Ta<sub>3</sub>ZrVN<sub>5</sub> (#156)
functional: LDA
average DOS within approximately ±0.2 eV of the Fermi level: 0.244 states/eV per atom

Mn<sub>5</sub>Ni (#189)
functional: r2SCAN
average DOS within approximately ±0.2 eV of the Fermi level: 1.244 states/eV per atom

VW<sub>2</sub>CN<sub>2</sub> (#5), at 10 GPa
functional: vdW-DF-C09
average DOS within approximately ±0.2 eV of the Fermi level: 0.336 states/eV per atom

ZnZrRuRh (F-43m)
functional: rSCAN
average DOS within approximately ±0.2 eV of the Fermi level: 0.651 states/eV per atom
⟨v<sub>F</sub>⟩: 4.485 10⁵ m/s

CuAl<sub>7</sub> (#47), on the lattice of AgAl7
functional: LDA
average DOS within approximately ±0.2 eV of the Fermi level: 0.394 states/eV per atom

K<sub>3</sub>O<sub>4</sub>F (#139)
functional: AM05
average DOS within approximately ±0.2 eV of the Fermi level: 1.280 states/eV per atom

WNi<sub>2</sub> (#71)
functional: PBEsol
average DOS within approximately ±0.2 eV of the Fermi level: 0.606 states/eV per atom
⟨v<sub>F</sub>⟩: 4.129 10⁵ m/s
modulus of rigidity (Hill average): 115.3 GPa
isotropic Young's modulus in the Voigt–Reuss–Hill (VRH) scheme: 304.2 GPa
intraband plasma frequency ω<sub>p</sub> (isotropic average): 5.219 eV
ρ<sub>0λ</sub> averaged over transport directions: 8.994 10⁻¹⁶ Ω m²

Sc2ZnGa (Fm-3m)
functional: LAK
average DOS within approximately ±0.2 eV of the Fermi level: 0.595 states/eV per atom
⟨v<sub>F</sub>⟩: 3.757 10⁵ m/s

BaPdGa<sub>3</sub> (#107)
functional: PBEsol
average DOS within approximately ±0.2 eV of the Fermi level: 0.491 states/eV per atom
modulus of rigidity (Hill average): 29.72 GPa
isotropic Young's modulus in the Voigt–Reuss–Hill (VRH) scheme: 77.69 GPa
elastic stiffness c11: 106.6 GPa
elastic stiffness c12: 30.90 GPa
elastic stiffness c13: 57.33 GPa

ReTiB2 (Amm2)
functional: AM05
average DOS within approximately ±0.2 eV of the Fermi level: 0.420 states/eV per atom
⟨v<sub>F</sub>⟩: 4.726 10⁵ m/s

PtSi (#129)
functional: PBEsol
average DOS within approximately ±0.2 eV of the Fermi level: 0.131 states/eV per atom
modulus of rigidity (Hill average): 84.82 GPa
isotropic Young's modulus in the Voigt–Reuss–Hill (VRH) scheme: 223.3 GPa
elastic stiffness c11: 252.0 GPa
elastic stiffness c12: 177.1 GPa
elastic stiffness c13: 138.5 GPa

AgIn (#2)
functional: r2SCAN
average DOS within approximately ±0.2 eV of the Fermi level: 0.269 states/eV per atom

WO<sub>2</sub> (#225), -1% biaxial strain in the (001) plane
functional: MS-B86bl
average DOS within approximately ±0.2 eV of the Fermi level: 1.426 states/eV per atom
⟨v<sub>F</sub>⟩: 1.916 10⁵ m/s
energy relative to the unstrained structure: 0.073 meV/atom
mean in-plane stress (negative in compression): -0.278 GPa

AgCu<sub>7</sub> (#225)
functional: r2SCAN
average DOS within approximately ±0.2 eV of the Fermi level: 0.300 states/eV per atom

rutile NbO<sub>2</sub> (#136)
functional: HSE06
average DOS within approximately ±0.2 eV of the Fermi level: 0.281 states/eV per atom

La<sub>3</sub>AuGa<sub>2</sub> (#123)
functional: LDA
average DOS within approximately ±0.2 eV of the Fermi level: 0.788 states/eV per atom